With transition-state theory on r2SCAN+rVV10, we obtain for the reaction O-H* + Hf(NEtMe)4 → O-Hf(NEtMe)3* + HNEtMe (Hf(NEtMe)4 = tetrakis(ethylmethylamido)hafnium) at a full inhibitor layer of acetic acid (bound by AcOH + OH* → C2H3O2* + H2O; 3.4 per nm²) on amorphous SiO2 with 4.1 OH per nm² (1.45 nm² cell, gas at 10 Pa) (remark: not checked against measurements; from a constrained structure, not a true saddle; one patch of a glass that a learned potential made; the slab has a lower form; with estimated vibrations) a log₁₀ of the net reaction rate per surface site (s⁻¹) at 150 °C, side reactions ignored of -3.1, a log₁₀ of the net reaction rate per surface site (s⁻¹) at 250 °C, side reactions ignored of -4.0 and a log₁₀ of the net reaction rate per surface site (s⁻¹) at 350 °C, side reactions ignored of -4.6.